Simulation summary

With HSE06 on r²SCAN geometries, we obtain for AlP (F-43m) with C on 6.25% of the P sites (1.5×10²¹ cm⁻³) (periodic array of neutral dopants, at the undoped r2SCAN lattice, no spin-orbit coupling) (remark: not checked against measurements) a Fermi level position below the VBM in a rigid-band model of the undoped host with the same number of holes of 0.216 eV and a Fermi-level density of states N(E$_F$) for the same number of holes in rigid host bands of 1e+22 per eV per cm³.
Calculations on P-4m2 InAlP$_2$ doped with 1.4×10²¹ cm⁻³ Be (12.5% of the In sites) (ordered alloy, periodically repeated neutral dopants, lattice constants fixed at the undoped r2SCAN values, no SOC) with HSE06 on r²SCAN geometries (remark: not checked against measurements) yield a Fermi level position below the VBM in a rigid-band model of the undoped host with the same number of holes of 0.306 eV and a Fermi-level density of states N(E$_F$) for the same number of holes in rigid host bands of 9e+21 per eV per cm³.
With HSE06 on r²SCAN geometries, we obtain for GaAlAs2 (P-4m2) with Zn on 12.5% of the Ga sites (1.4×10²¹ cm⁻³) (ordered alloy, periodic array of neutral dopants, at the undoped r2SCAN lattice, no spin-orbit coupling) (remark: not checked against measurements) a Fermi level position below the VBM in a rigid-band model of the undoped host with the same number of holes of 0.292 eV and a Fermi-level density of states N(E$_F$) for the same number of holes in rigid host bands of 7.4e+21 per eV per cm³.
Calculations on BP (F-43m) with a substitutional magnesium concentration of 1.3×10²¹ cm⁻³ (3.12% of the boron sublattice) (neutral dopants in a periodic supercell, undoped r2SCAN lattice parameters, without SOC) with TASK on r²SCAN geometries (remark: not checked against measurements) yield a Fermi level position below the VBM in a rigid-band model of the undoped host with the same number of holes of 0.405 eV and a Fermi-level density of states N(E$_F$) for the same number of holes in rigid host bands of 5.2e+21 per eV per cm³.
Calculations on InAlP2 (P-4m2) with Zn on 12.5% of the In sites (1.4×10²¹ cm⁻³) (ordered alloy, periodic array of neutral dopants, at the undoped r2SCAN lattice, no spin-orbit coupling) with TASK on r²SCAN geometries (remark: not checked against measurements) yield a Fermi level position below the valence band maximum of the undoped host at the same hole concentration with a jellium background of 0.303 eV.
With r²SCAN, we obtain for InAlP$_2$:C (space group P-4m2) with C substituting 6.25% of P, [C_P] = 1.4×10²¹ cm⁻³ (ordered alloy, periodically repeated neutral dopants, lattice constants fixed at the undoped r2SCAN values, no SOC) (remark: not checked against measurements) a Fermi level position below the VBM in a rigid-band model of the undoped host with the same number of holes of 0.297 eV and a Fermi-level density of states N(E$_F$) for the same number of holes in rigid host bands of 9.4e+21 per eV per cm³.
With LAK on r²SCAN geometries, we obtain for In-site-doped InAs (F-43m) with 5.6×10²⁰ Hg atoms per cm³ (3.12% of that sublattice) (periodic dopant array, charge state q = 0, cell fixed to the undoped r2SCAN+rVV10 lattice, no SOC) (remark: not checked against measurements) a valence band maximum relative to the Fermi level of 0.161 eV and an E$_C$ − E$_F$ of 0.662 eV.
Calculations on P-3m1 HfS$_2$ doped with 1.7×10^21 cm^-3 N on S sites (5.56% substitution) (bulk layered material, ordered neutral dopants, lattice constants fixed at pristine r2SCAN+rVV10 values, SOC neglected) with TASK on r²SCAN+rVV10 geometries (remark: not checked against measurements) yield a Fermi level position below the valence band maximum of the undoped host at the same hole concentration with a jellium background of 0.243 eV.
Calculations on In-site-doped InSb (F-43m) with 4.5×10²⁰ Cd atoms per cm³ (3.12% of that sublattice) (periodic dopant array, charge state q = 0, cell fixed to the undoped r2SCAN+rVV10 lattice, no SOC) with TASK on r²SCAN geometries (remark: not checked against measurements) yield a Fermi level position below the valence band maximum of the undoped host at the same hole concentration with a jellium background of 0.210 eV.
With TASK on r²SCAN geometries, we obtain for Ge (Fd-3m) with Mg on 0.781% of the Ge sites (3.4×10²⁰ cm⁻³) (periodic array of neutral dopants, at the undoped r2SCAN lattice, no spin-orbit coupling, conduction band edge taken at L) (remark: not checked against measurements) a Fermi level position below the valence band maximum of the undoped host at the same hole concentration with a jellium background of 0.360 eV.
Calculations on 2H-MoTe2 (P63/mmc) with Ta on 2% of the Mo sites (2.6×10²⁰ cm⁻³) (bulk layered crystal, periodic array of neutral dopants, at the undoped r2SCAN+rVV10 lattice, no spin-orbit coupling) with r²SCAN on r²SCAN+rVV10 geometries (remark: not checked against measurements) yield a Fermi level position below the VBM in a rigid-band model of the undoped host with the same number of holes of 0.097 eV and a Fermi-level density of states N(E$_F$) for the same number of holes in rigid host bands of 5.3e+21 per eV per cm³.
Calculations on Si-site-doped SiGe (F-43m) with 7.3×10²⁰ Mg atoms per cm³ (3.12% of that sublattice) (ordered alloy, periodically repeated neutral dopants, lattice constants fixed at the undoped r2SCAN values, no SOC) with TASK on r²SCAN geometries (remark: not checked against measurements) yield a Fermi level position below the valence band maximum of the undoped host at the same hole concentration with a jellium background of 0.498 eV.
With HSE06 on r²SCAN geometries, we obtain for BP (F-43m) with Ge on 6.25% of the P sites (2.7×10²¹ cm⁻³) (periodic array of neutral dopants, at the undoped r2SCAN lattice, no spin-orbit coupling) (remark: not checked against measurements; the Fermi level is uncertain) a valence band maximum relative to the Fermi level of 0.503 eV and an E$_C$ − E$_F$ of 2.201 eV.
With LAK on r²SCAN geometries, we obtain for AlAs (F-43m) with C on 6.25% of the As sites (1.4×10²¹ cm⁻³) (periodic array of neutral dopants, at the undoped r2SCAN lattice, no spin-orbit coupling) (remark: not checked against measurements) a valence band maximum relative to the Fermi level of 0.205 eV and an E$_C$ − E$_F$ of 2.288 eV.